First-principles data

r2SCAN+rVV10 run on W2KrS4 in P-6m2 (remark: or more) finished: m*_e along the heaviest axis = 50 m₀
a calculation of effective masses (r2SCAN on HSE06's structure, without spin-orbit coupling) run on LiMg₂Ta₃O₁₀ in Amm2 (remark: or more) finished: m*_e along the heaviest axis = 50 m₀
r2SCAN+rVV10 run on CsAuIBr₂ in I4/mmm (remark: or more) finished: m*_e along the heaviest axis = 50 m₀
DFT-r2SCAN run on CaSi₂H₄I₂ in P3m1 (remark: or more) finished: m*_e along the heaviest axis = 50 m₀, hole effective mass in the heaviest direction = 50 m₀
r2SCAN+rVV10 run on ZnIn₂ZrS₅ in P3m1 (remark: or more) finished: m*_e along the heaviest axis = 50 m₀, hole effective mass in the heaviest direction = 50 m₀
r2SCAN+rVV10 run on Ca2SnAsBr5 in P3m1 (remark: or more) finished: m*_e along the heaviest axis = 50 m₀, hole effective mass in the heaviest direction = 50 m₀
r2SCAN+rVV10 run on α-HfNI (remark: or more) finished: m*_e along the heaviest axis = 50 m₀
r2SCAN+D4 run on alpha-ZrNI (remark: or more) finished: m*_e along the heaviest axis = 50 m₀
a calculation of effective masses (r2SCAN on HSE06+D3's structure, without spin-orbit coupling) run on LaMg2I7 in Cmcm (remark: or more) finished: m*_e along the heaviest axis = 50 m₀
a calculation of effective masses (r2SCAN on HSE06's structure, without spin-orbit coupling) run on CaTiN₂ in P4/nmm (remark: or more) finished: m*_e along the heaviest axis = 50 m₀
DFT-r2SCAN run on CsSn2Br5 in I4/mcm (remark: or more) finished: m*_e along the heaviest axis = 50 m₀
DFT-r2SCAN run on TlPb₂Ta₃O₁₀ in Pmm2 (remark: or more) finished: m*_e along the heaviest axis = 50 m₀